Calculated properties

compound  space group  case  method  result  experimental value
FeCo2Sn3  Cmmm  +0.5% uniaxial strain along [100]  PBE  density of states within about 0.2 eV of the Fermi level 0.991 states/eV per atom; spin polarisation near the Fermi level -55.87 %; largest spin moment on one atom 1.480 μB  -
tetragonal ZnSn5O6  P4mm, no. 99  -  PBE+D3(BJ)  mean electron mass 0.36 m_e  -
monoclinic GeSi2  Cm, no. 8  -  PBEsol  bulk modulus 85 GPa  -
ordered GaTe0.5Se0.5  -  two-dimensional (2D) nanosheet, strained +1% along both in-plane axes  PET-OMat-S (machine-learned potential)  energy relative to the unstrained cell 1.648 meV/atom; mean in-plane stress, positive in tension 0.752 N/m  -
ScAlO3  R3c  -  AM05  hole mass (harmonic mean over directions) 1.078 m_e  -
rhombohedral CaTi4S8  R-3m, no. 166  under uniaxial strain of +2% in the [11-20] direction  PBE  lattice constant a 6.873 Å; lattice constant c 20.29 Å; density 2.895 g/cm³; mean distance to the nearest neighbour 2.467 Å; shortest distance from Ca to its first shell of neighbours 2.796 Å; longest distance from Ca to its first shell of neighbours 2.801 Å  -
hexagonal ordered Sn0.5Ge0.5  P6_3/mmc, no. 194  under 4 GPa pressure  PET-OMat-S (machine-learned potential)  volume 23 Å³/atom  -
rhombohedral ordered Mg0.75Hg0.25Te  R3m, no. 160  at the lattice parameters of Cd3HgTe4  PBEsol  mean distance to the nearest neighbour 2.814 Å; mean distance from the Mg site to its 4 nearest neighbours 2.813 Å  -
L10 NiFe  -  -2% biaxial strain parallel to (001)  PBE  net moment 1.6 μB/atom  unstrained Fe0.5Ni0.5 (alloy, Fm-3m): saturation moment per atom 1.56 μB (single crystal, 300 K, disordered, volume magnetization)
tetragonal CdAlS2F  P4/mmm, no. 123  at the lattice parameters of PbAlS2F  PET-MAD-S 1.6 (machine-learned potential)  elastic constant C44 27.81 GPa  -
trigonal Na2PdC2  P-3m1, no. 164  under 10 GPa pressure  r²SCAN  volume 15 Å³/atom  -
Y2CdSe4  Fd-3m  on the lattice of Y2ZnSe4  HSE06@PBE  theoretical band gap 1.4 eV  -